Computed values

Task: estimate the r2SCAN meta-GGA result for YbIr6Si4 [P-6m2].
Answer: maximum ρλ over the transport axes 34.3 ×10⁻¹⁶ Ω m²

Task: estimate the r2SCAN meta-GGA result for Sc3IrZn [Cmcm].
Answer: CIELAB lightness L* 72, CIE 1976 a* coordinate 7, CIELAB b* 10 and chroma (C*ab) 13

Task: estimate the r2SCAN+U result for CaCrSi2O6 [Pbca].
Answer: electron effective mass mn* (density of states) 4.9 mₑ, effective density of states in the conduction band at room temperature 2.7e+20 per cm³, CB1–CB2 separation within the CBM spin channel 0.00 eV, hole effective mass 37 mₑ, hole DOS effective mass 12 mₑ and effective density of states at the valence band edge at room temperature 1.1e+21 per cm³

Task: estimate the r2SCAN meta-GGA result for Sr2YPt4Sn3 [P-4m2].
Answer: volume per atom 24 Å³ per atom

Q: What does HSE06 hybrid DFT give for CaIrAsO6 [P-31c]?
A: The computed smallest direct gap is 1.43 eV.

Q: What does r2SCAN meta-GGA give for BaNi3 [R-3m]?
A: The volume per atom is 19 Å³ per atom.

Task: estimate the HSE06 hybrid DFT result for CsTl2Sb2Cl9 [P-3m1].
Answer: computed smallest direct gap 2.84 eV, computed SOC-corrected band gap 2.40 eV and computed minimum direct band gap with spin-orbit coupling 2.64 eV

Q: What does r2SCAN meta-GGA give for KCN4HO5 [Cc]?
A: The linear pressure coefficient of Eg is -36.1 meV/GPa, the computed bandgap volume deformation potential αV is 0.58 eV, the computed hydrostatic deformation potential of the lowest direct gap (dE/d ln V) is 0.68 eV and the hydrostatic bulk modulus is 16.1 GPa.

Q: What does r2SCAN meta-GGA give for Fe15Pd [Pm-3m]?
A: The Vzz at the Pd nucleus is 0.00 ×10²¹ V/m².

Task: estimate the r2SCAN+rVV10 result for K3ScS3 [C2/m].
Answer: effective hole mass 11° away from the [101] direction 3.9 mₑ, hole effective mass along the b axis 7.1 mₑ and effective hole mass 18° away from the [10−1] direction 29 mₑ

Task: estimate the r2SCAN meta-GGA result for SrCaPd2 [Amm2].
Answer: elastic shear modulus 21.3 GPa, elastic modulus 55.4 GPa, Poisson ratio (ν) 0.30, ρ 5.61 g/cm³, hydrostatic bulk modulus 46.4 GPa and Ranganathan–Ostoja-Starzewski anisotropy index 0.34

Q: What does r2SCAN meta-GGA give for Ti2MnPdPt2Al2 [P-4m2]?
A: The partial DOS of Ti 3d states at EF per eV and Ti atom is 0.84, the partial DOS of Mn 3d states at EF per eV and Mn atom is 0.94, the partial DOS of Pd 4d states at EF per eV and Pd atom is 0.21, the partial DOS of Pt 5d states at EF per eV and Pt atom is 0.24 and the partial DOS of Al 3p states at EF per eV and Al atom is 0.22.